DFT results

HfZr3O8 in I-42m | DFT-PBE | density 7.000 g/cm³ | mean distance to the nearest neighbour 2.071 Å | lattice constant a 5.111 Å | lattice constant c 21.07 Å
orthorhombic Pt2NbSi3 in Pmc21 | DFT (LDA) | density 10.53 g/cm³ | mean distance to the nearest neighbour 2.443 Å | lattice constant a 3.545 Å | lattice constant b 9.243 Å | lattice constant c 5.461 Å | mean distance from the Nb site to its 10 nearest neighbours 2.698 Å
tetragonal Al12MoCrTi2 in P4/mmm | DFT-PBEsol | density 3.935 g/cm³ | mean distance to the nearest neighbour 2.677 Å | lattice constant a 3.786 Å | lattice constant c 16.70 Å | mean distance from the Cr site to its 12 nearest neighbours 2.728 Å
CoRu in Cmcm | DFT-PBEsol | density 11.38 g/cm³ | mean distance to the nearest neighbour 2.392 Å | lattice constant a 2.557 Å | lattice constant b 9.339 Å | lattice constant c 3.912 Å | mean distance from the Ru site to its 8 nearest neighbours 2.528 Å
monoclinic Y6ZnSiN8 in Pm | DFT-PBEsol | density 4.952 g/cm³ | mean distance to the nearest neighbour 2.112 Å | lattice constant a 7.130 Å | lattice constant b 3.678 Å | lattice constant c 9.451 Å | β of the conventional cell 90.69 °
FeTaP2I2 in P-6m2 | PBE+D3(BJ) | density 7.405 g/cm³ | mean distance to the nearest neighbour 2.557 Å | lattice constant a 3.447 Å | lattice constant c 12.04 Å | mean distance from the I site to its 3 nearest neighbours 2.830 Å
triclinic PtPdTe4O10 in P-1 | rVV10 | density 6.612 g/cm³ | mean distance to the nearest neighbour 1.958 Å | lattice constant a 5.573 Å | lattice constant b 6.822 Å | lattice constant c 7.495 Å | mean distance from the Te site to its 3 nearest neighbours 1.948 Å
bcc elemental sodium | DFT-PBEsol | density 1.051 g/cm³ | mean distance to the nearest neighbour 3.614 Å | lattice constant a 4.173 Å | mean distance from the Na site to its 8 nearest neighbours 3.614 Å; vs observed: density = 0.97 g/cm³ (β, bcc, 293 K), a = 4.276 Å (bcc (A2), 293 K)
orthorhombic SnInLu in Imma | DFT-PBE | density 8.646 g/cm³ | mean distance to the nearest neighbour 3.132 Å | lattice constant a 5.825 Å | lattice constant b 6.228 Å | lattice constant c 8.650 Å | mean distance from the In site to its 8 nearest neighbours 3.113 Å
ferroelectric lithium metaniobate | DFT-PBEsol | density 4.666 g/cm³ | mean distance to the nearest neighbour 1.917 Å | lattice constant a 5.134 Å | lattice constant c 13.83 Å | shortest distance from Nb to another atom 1.884 Å; vs observed: density = 4.64 g/cm³ (298 K), a = 5.15, c = 13.864 Å (single crystal, 298 K, congruent composition)
tetragonal ScLaCdO4 in I4mm | DFT-PBEsol | density 6.021 g/cm³ | mean distance to the nearest neighbour 2.029 Å | lattice constant a 4.087 Å | lattice constant c 11.90 Å | mean distance from the Cd site to its 5 nearest neighbours 2.156 Å
tetragonal MoHfN2 in P4/mmm | DFT-r2SCAN | density 11.58 g/cm³ | mean distance to the nearest neighbour 2.205 Å | lattice constant a 3.119 Å | lattice constant c 4.458 Å | mean distance from the Mo site to its 6 nearest neighbours 2.213 Å
orthorhombic Ag2KCl3 in Immm | DFT-PBEsol | density 4.345 g/cm³ | mean distance to the nearest neighbour 2.702 Å | lattice constant a 3.993 Å | lattice constant b 5.885 Å | lattice constant c 11.75 Å | mean distance from the Ag site to its 6 nearest neighbours 2.783 Å
cubic ordered AlSb0.25As0.75 in P-43m | DFT-PBEsol | density 3.859 g/cm³ | mean distance to the nearest neighbour 2.499 Å | lattice constant a 5.805 Å | mean distance from the Al site to its 4 nearest neighbours 2.515 Å
Re2CoGa in Fm-3m | DFT-PBEsol | density 15.83 g/cm³ | mean distance to the nearest neighbour 2.575 Å | lattice constant a 5.946 Å | mean distance from the Re site to its 8 nearest neighbours 2.575 Å
orthorhombic InBN2 in Pmmn | rev-vdW-DF2 | density 5.621 g/cm³ | mean distance to the nearest neighbour 1.621 Å | lattice constant a 2.860 Å | lattice constant b 5.655 Å | lattice constant c 5.612 Å | mean distance from the In site to its first shell of neighbours 2.053 Å
orthorhombic Sn2NiPd in Pmn21 | DFT-PBEsol | density 9.441 g/cm³ | mean distance to the nearest neighbour 2.587 Å | lattice constant a 3.873 Å | lattice constant b 6.008 Å | lattice constant c 6.085 Å | mean distance from the Sn site to its 8 nearest neighbours 2.807 Å
orthorhombic Na5RbS6 in Amm2 | DFT (LDA) | density 2.392 g/cm³ | mean distance to the nearest neighbour 2.487 Å | lattice constant a 5.230 Å | lattice constant b 13.32 Å | lattice constant c 7.824 Å | mean distance from the Rb site to its 6 nearest neighbours 3.061 Å
tetragonal WTeO6 in P4mm | DFT-PBE | density 6.048 g/cm³ | mean distance to the nearest neighbour 1.881 Å | lattice constant a 5.388 Å | lattice constant c 3.854 Å | mean distance from the Te site to its 3 nearest neighbours 1.909 Å
trigonal GaAlAu2SSe3 in P3m1 | PBE+D3(BJ) | density 6.902 g/cm³ | mean distance to the nearest neighbour 2.542 Å | lattice constant a 4.379 Å | lattice constant c 11.01 Å | mean distance from the Au site to its 4 nearest neighbours 2.547 Å
monoclinic GeSn2N4 in Pm | DFT-PBE | density 5.638 g/cm³ | mean distance to the nearest neighbour 1.958 Å | lattice constant a 8.420 Å | lattice constant b 3.352 Å | lattice constant c 8.672 Å | β of the conventional cell 118.2 °
trigonal Ge2InGaSe5 in P3m1 | rev-vdW-DF2 | density 5.762 g/cm³ | mean distance to the nearest neighbour 2.690 Å | lattice constant a 3.908 Å | lattice constant c 15.79 Å | mean distance from the Se site to its first shell of neighbours 2.766 Å
C14 Fe2W | DFT-PBE (remark: doubtful) | density 13.37 g/cm³ | mean distance to the nearest neighbour 2.446 Å | lattice constant a 4.668 Å | lattice constant c 7.781 Å | mean distance from the W site to its 16 nearest neighbours 2.785 Å; vs observed: a = 4.74, c = 7.73 Å (C14 (MgZn2 type))
tetragonal MnZnAs in P4/nmm | DFT-PBEsol | density 6.593 g/cm³ | mean distance to the nearest neighbour 2.503 Å | lattice constant a 4.289 Å | lattice constant c 5.346 Å | mean distance from the Zn site to its 10 nearest neighbours 2.793 Å